Q: What does SG4 give for TaRuCo [P63/mmc] (at 6 GPa)?
A: The average volume per atom is 13.2 Å^3/atom.

Q: What does HISS give for MgPt5 [Cmmm] (ε_[100] = +0.75%, uniaxial)?
A: The N(E) within ~0.2 eV of EF is 0.459 states/eV per atom.

Task: estimate the PET-OMat-S (machine-learned potential) result for Ga2AlBP4 [R3m].
Answer: average volume per atom 18.5 Å^3/atom

Task: estimate the PET-OMAD-S (machine-learned potential) result for RuPt2Al4 [R-3m] (+2% [0001] uniaxial strain, lateral dimensions fixed).
Answer: strain energy Es 4.884 meV atom⁻¹ and axial stress under uniaxial loading (tensile positive) 5.089 GPa

Task: estimate the DFT-LDA result for GeSi11 [Pmm2] (remark: doubtful).
Answer: electron band mass 0.26 m0

Q: What does PET-OMAD-S (machine-learned potential) give for BaNiSn3 [I4mm] (+1% biaxial strain in the (001) plane)?
A: The strain energy Es is 1.616 meV atom⁻¹ and the mean biaxial stress (tension positive) is 0.993 GPa.

Task: estimate the PET-OMAD-S+D3(BJ) (machine-learned potential) result for PdS2Cl2 [C2/m].
Answer: average volume per atom 19.2 Å^3/atom

Q: What does r2SCAN meta-GGA give for ScZrAl [I4mm]?
A: The average volume per atom is 21.0 Å^3/atom.